Computed values

With r²SCAN, we obtain for the Cu-F pair (Cu on Mo's site and F off-centre on a vacant Mo site) in Mo (Im-3m) (108-site supercell, 3.29 Å apart, on lattice sites 2.73 Å apart, sharing 1 host neighbour, F beside 5 Mo) (remark: this method missed its lab check on indium's pairs in Cu and Ag; may include binding to the vacancy beside F; the interaction reaches far, so further shells and periodic images may matter) a binding energy (positive if they attract) of 0.213 eV.